Calculations on As4 Ga7 P3 (space group R3m, No. 160) with DFT (PBEsol) yield a computed widest gap near the Fermi level of 0.808 eV and a computed gap between filled and empty levels of 0.808 eV. Calculations on Ni1 Rh1 (space group I4_1/amd, No. 141) with hybrid DFT (HSE06) yield a density of states within about 0.4 eV of the Fermi level of 0.878 states/eV per atom. Calculations on YGe2 (space group Fddd) with MACE-MPA-0 (machine-learned potential) yield a volume of 21.9 Å³ per atom. With BLYP, we obtain for a neutral cobalt vacancy defect in Al1 Be4 Co1 (space group F-43m, No. 216) (48-atom cell) (remark: doubtful: the moment doesn't fit the electron count, so bands are partly filled on this k-mesh) a net spin moment of the cell of 0.554 μB and a largest spin moment on one atom of 0.078 μB. Calculations on the Cd1 Hg1 S3 Zn1(100) surface (space group P2_1, No. 4) (12.0 Å film) with BEEF-vdW (remark: doubtful: it includes the strain energy of another functional's geometry) yield a surface energy of 0.32 J/m². Calculations on the Nb1 Ni1 Rh1(100) surface (space group Amm2, No. 38) (9.6 Å film) with MS0 yield a density of states within about 0.2 eV of the Fermi level of 0.725 states/eV per atom. With hybrid DFT (HSE06), we obtain for Cd1 Cu4 Ge2 Se8 Zn1 (space group Amm2, No. 38) (remark: doubtful: it includes the strain energy of another functional's geometry) an energy of mixing from Cu2ZnGeSe4 and Cu2CdGeSe4 in the Fmm2 structure of 3.921 meV/atom. Calculations on indium on the cadmium site in Cd1 I4 Pb1 (space group C2/m, No. 12) (1 in 6) with vdW-DF-cx yield a computed gap between filled and empty levels of 0.000 eV. Calculations on F substituting for O (next to 2 Bi and 1 In) in InBiO4 (space group P2/c) (1 in 16) with r2SCAN+rVV10 yield a substitution energy of -1.65 eV. With r2SCAN+D3(BJ)-ATM, we obtain for the O8 Sn3 Sr2(110) surface (space group C2/m, No. 12) (11.1 Å film) a computed smallest direct gap of 2.682 eV. Calculations on the CuAl2-type Cr2B(100) surface (10.2 Å film) with DFT (r2SCAN) (remark: doubtful) yield a computed band gap of 0.00 eV. When bulk Cr2B (tetragonal, I4/mcm) is measured, the band gap is 0 eV (metallic, no gap). Calculations on the Cd1 Ga4 S1 Sb4(11-20) surface (space group R3m, No. 160) (6.4 Å film) with hybrid DFT (HSE06) yield an ionization potential of 5.16 eV. With hybrid DFT (HSE06), we obtain for the Ba1 Bi1 K1(11-20) surface (space group P6_3/mmc, No. 194) (12.1 Å film) a computed smallest direct gap of 0.314 eV. Calculations on neutral interstitial zinc in Ba2 Sr1 Zn1 (space group P4/mmm, No. 123) (32-atom cell) with DFT (r2SCAN) yield a density of states within about 0.4 eV of the Fermi level of 1.031 states/eV per atom. With r2SCAN+SOC, we obtain for a neutral gallium vacancy defect (site 3 of 4) in Ga9 Y1 Zr2 (space group P4/mmm, No. 123) (24-atom cell, from the pure elements) (remark: doubtful: it includes the strain energy of another functional's geometry) a defect formation energy of 0.64 eV. Calculations on the (001) surface of TiSiO4 (space group P-421m) (11.4 Å film) with revTPSS yield an electron affinity of 3.27 eV.